First-principles data

DFT (PBEsol) run on C40 TaSi2 in P6422 finished: ΔEf = -0.58 eV/atom; vs experiment: formation enthalpy = -0.405 eV/atom (approximate value)
PET-OMat-S (machine-learned potential) run on GeBiInSe4 in I-4m2 finished: ΔEf = -0.25 eV/atom
DFT (PBE) run on PbSnZr2O6 in P4/mmm, tetragonal finished: ΔEf = -2.40 eV/atom
PW91 run on ordered Na0.5Li0.5S in P-6m2, hexagonal (remark: doubtful: it includes the strain energy of another functional's geometry) finished: ΔEf = -0.88 eV/atom
DFT (PBEsol) run on LaHfNO2 in I2_12_12_1, orthorhombic finished: ΔEf = -2.96 eV/atom
DFT (PBE) run on TiTa in Cmmm, orthorhombic finished: ΔEf = 0.06 eV/atom
DFT (LDA) run on TaMoS4 in P-6m2, hexagonal (remark: doubtful: it includes the strain energy of another functional's geometry) finished: ΔEf = -1.15 eV/atom
optB88-vdW run on TaSi5C2Ge4 in Pm, monoclinic finished: ΔEf = 0.28 eV/atom
DFT (r2SCAN) run on ordered CuCl0.2Br0.8 in I4/mmm, tetragonal (remark: doubtful: it includes the strain energy of another functional's geometry) finished: ΔEf = -0.30 eV/atom
PET-OMat-S (machine-learned potential) run on HfCoNiSi2 in I-4m2, tetragonal finished: ΔEf = -0.74 eV/atom
DFT (LDA) run on ZnSnN2 in P-6m2, hexagonal finished: ΔEf = 0.53 eV/atom
DFT (PBE) run on Na2SnPbI6 in P4/m, tetragonal finished: ΔEf = -0.86 eV/atom
PET-OMat-S (machine-learned potential) run on VPtS2Se2 in P3m1 (remark: doubtful: it includes the strain energy of another functional's geometry) finished: ΔEf = -0.50 eV/atom
DFT (PBEsol) run on BaTaNO2 in P4/mmm finished: ΔEf = -2.46 eV/atom
DFT (r2SCAN) run on SnWS4 in P-6m2 (remark: doubtful: it includes the strain energy of another functional's geometry) finished: ΔEf = -0.44 eV/atom
DFT (PBEsol) run on ZnSn3O4 in P4mm (remark: doubtful: it includes the strain energy of another functional's geometry) finished: ΔEf = -1.19 eV/atom
DFT (PBE) run on Ir7GeSi in P3m1, trigonal finished: ΔEf = 0.07 eV/atom
DFT (PBEsol) run on CaPbTi2O6 in P4/mmm, tetragonal finished: ΔEf = -2.81 eV/atom
DFT (PBEsol) run on Cu2GaBSi2 in P-6m2, hexagonal finished: ΔEf = 0.61 eV/atom
DFT (PBE) run on PrFe4P6 in C2/c, monoclinic finished: ΔEf = -0.43 eV/atom
PBE+D3(BJ) run on Ga4AlP4As in Imm2, orthorhombic (remark: doubtful: it includes the strain energy of another functional's geometry) finished: ΔEf = -0.44 eV/atom
MACE-MPA-0 (machine-learned potential) run on K3Ta2NbSe9 in P4/mmm, tetragonal finished: ΔEf = -0.79 eV/atom
DFT (PBEsol) run on CdGeSTe in R3m, rhombohedral finished: ΔEf = -0.27 eV/atom
DFT (r2SCAN) run on Ba2SrTi3O9 in P3m1, trigonal (remark: doubtful: it includes the strain energy of another functional's geometry) finished: ΔEf = -3.42 eV/atom